formula & symmetry & case & functional & remark & result \\
\hline
hexagonal tantalum vanadium nitride Ta$_3$VN$_4$ & P$\bar{6}$m2 & neutral vacant Ta site (Va$_{\mathrm{Ta}}$) (site 2 of 2), simulation box of 32 atoms & PBEsol & doubtful & total spin moment m$_s$ of the cell 0.187 Bohr magnetons; maximum site-projected spin moment 0.030 Bohr magnetons \\
Cu2HgSnTe4 & I-42m & Mn substituting for Cu, 1 in 8 & PBEsol+U & doubtful: the moment doesn't fit the electron count, so bands are partly filled on this k-mesh & total spin moment m$_s$ of the cell 4.998 Bohr magnetons; maximum site-projected spin moment 4.507 Bohr magnetons \\
thortveitite (Sc$_2$Si$_2$O$_7$) & C2/m & Ge atom occupying a Sc lattice site (Ge$_{\mathrm{Sc}}$), 1/6 substitution & r²SCAN+rVV10 & - & total spin moment m$_s$ of the cell 1 Bohr magnetons; maximum site-projected spin moment 0.368 Bohr magnetons \\
M-YNbO$_4$ & - & Mn atom occupying a Nb lattice site (Mn$_{\mathrm{Nb}}$), 1/4 substitution & r²SCAN & - & total spin moment m$_s$ of the cell 2 Bohr magnetons; maximum site-projected spin moment 1.604 Bohr magnetons \\
orthorhombic calcium tin oxide Ca$_2$SnO$_4$ & Pbam & vanadium atom occupying a Ca lattice site, 1/8 substitution & PBEsol & - & total spin moment m$_s$ of the cell 2.938 Bohr magnetons; maximum site-projected spin moment 2.149 Bohr magnetons \\
tetragonal potassium chromium oxide K$_3$CrO$_8$ & I$\bar{4}$2m & neutral vacant K site (Va$_{\mathrm{K}}$) (8-fold site), simulation box of 24 atoms & OFR2 & doubtful: the moment doesn't fit the electron count, so bands are partly filled on this k-mesh & total spin moment m$_s$ of the cell 2.415 Bohr magnetons; maximum site-projected spin moment 1.096 Bohr magnetons \\
trigonal Eu$_2$H$_3$Cl & P$\bar{3}$m1 & neutral vacant H site (Va$_{\mathrm{H}}$) (12-fold site), simulation box of 24 atoms & PBEsol & - & total spin moment m$_s$ of the cell 56.9 Bohr magnetons; maximum site-projected spin moment 6.668 Bohr magnetons \\
Na2CdSTe & P3m1 & N substituting for S, 16.7% N & r²SCAN & - & total spin moment m$_s$ of the cell 1 Bohr magnetons; maximum site-projected spin moment 0.805 Bohr magnetons \\
tetragonal chromium palladium telluride CrPd$_{14}$Te & P4/mmm & neutral vacant Pd site (Va$_{\mathrm{Pd}}$) (site 3 of 5), simulation box of 32 atoms & HSE06 & doubtful & total spin moment m$_s$ of the cell 3.823 Bohr magnetons \\
tetragonal cadmium arsenide CdAs$_2$ & I4$_1$22 & Ru atom occupying a Cd lattice site (Ru$_{\mathrm{Cd}}$), 1/8 substitution & PBEsol+SOC & - & total spin moment m$_s$ of the cell 1.911 Bohr magnetons; maximum site-projected spin moment 1.108 Bohr magnetons; maximum absolute m$_{orb}$ over all atomic sites 0.180 Bohr magnetons \\
trigonal lanthanum yttrium lutetium oxide La$_2$Y$_3$LuO$_9$ & P3m1 & neutral vacant Y site (Va$_{\mathrm{Y}}$) (site 2 of 3), simulation box of 45 atoms & r²SCAN+D3(BJ) & - & total spin moment m$_s$ of the cell 3 Bohr magnetons; maximum site-projected spin moment 0.338 Bohr magnetons \\
monoclinic rubidium sodium silver antimonide RbNaAgSb & P2$_1$/m & neutral antisite Ag on the Sb sublattice (Ag$_{\mathrm{Sb}}$), simulation box of 32 atoms & MS-PBEl & doubtful & total spin moment m$_s$ of the cell 0.221 Bohr magnetons; maximum site-projected spin moment 0.007 Bohr magnetons \\
trigonal gallium aluminum nitride GaAl$_2$N$_3$ & P31m & neutral vacant N site (Va$_{\mathrm{N}}$) (next to 4 Al), simulation box of 36 atoms & PBEsol & - & total spin moment m$_s$ of the cell 0.999 Bohr magnetons; maximum site-projected spin moment 0.042 Bohr magnetons \\
rhombohedral BiFeO$_3$ & - & Si atom occupying a Fe lattice site (Si$_{\mathrm{Fe}}$), 1/6 substitution & vdW-DF-C09 & doubtful: the moment doesn't fit the electron count, so bands are partly filled on this k-mesh & total spin moment m$_s$ of the cell 4.215 Bohr magnetons; maximum site-projected spin moment 3.707 Bohr magnetons \\
cubic SrFeO$_3$ & - & Co atom occupying a Fe lattice site (Co$_{\mathrm{Fe}}$), 1/8 substitution & PBEsol & doubtful & total spin moment m$_s$ of the cell 26.2 Bohr magnetons \\
rhombohedral potassium sodium actinium iodide KNa$_2$AcI$_6$ & R3 & neutral interstitial I (I$_{\mathrm{i}}$), simulation box of 30 atoms & r²SCAN & - & total spin moment m$_s$ of the cell 1 Bohr magnetons; maximum site-projected spin moment 0.409 Bohr magnetons \\
tetragonal calcium zirconium iron silicide CaZrFe$_4$Si$_4$ & P4/mmm & Ge atom occupying a Si lattice site (Ge$_{\mathrm{Si}}$) (5-fold site), 1/16 substitution & HLE17 & doubtful & total spin moment m$_s$ of the cell 29.59 Bohr magnetons \\
cubic TaRuFeAl intermetallic & F$\bar{4}$3m & neutral antisite Al on the Fe sublattice (Al$_{\mathrm{Fe}}$), simulation box of 32 atoms & TASK & doubtful & total spin moment m$_s$ of the cell 1.001 Bohr magnetons; maximum site-projected spin moment 0.985 Bohr magnetons \\
rhombohedral In$_4$Al$_4$PAs$_7$ & R3m & neutral vacant Al site (Va$_{\mathrm{Al}}$) (site 3 of 4), simulation box of 48 atoms & r²SCAN+D3(BJ) & doubtful: the moment doesn't fit the electron count, so bands are partly filled on this k-mesh & total spin moment m$_s$ of the cell 0.875 Bohr magnetons; maximum site-projected spin moment 0.075 Bohr magnetons \\
monoclinic In$_2$Si$_2$O$_7$ & C2/m & Ti atom occupying an In lattice site (Ti$_{\mathrm{In}}$), 1/8 substitution & r²SCAN & - & total spin moment m$_s$ of the cell 1 Bohr magnetons; maximum site-projected spin moment 0.763 Bohr magnetons \\
chalcopyrite AgAlS$_2$ & I$\bar{4}$2d & W atom occupying an Al lattice site (W$_{\mathrm{Al}}$), 1/10 substitution & r²SCAN & - & total spin moment m$_s$ of the cell 1 Bohr magnetons; maximum site-projected spin moment 0.551 Bohr magnetons \\
A-type La$_2$O$_3$ & - & Ti atom occupying a La lattice site (Ti$_{\mathrm{La}}$), 1/18 substitution & PBEsol & - & total spin moment m$_s$ of the cell 0.998 Bohr magnetons; maximum site-projected spin moment 0.505 Bohr magnetons \\
SrZnC2N4 & P21/m & neutral Zn vacancy, 32-atom cell & r²SCAN & - & total spin moment m$_s$ of the cell 1.999 Bohr magnetons; maximum site-projected spin moment 0.155 Bohr magnetons \\
trigonal potassium cadmium bismuth chloride KCdBiCl$_6$ & P312 & neutral interstitial Cl (Cl$_{\mathrm{i}}$), simulation box of 27 atoms & PBEsol & - & total spin moment m$_s$ of the cell 1 Bohr magnetons; maximum site-projected spin moment 0.448 Bohr magnetons \\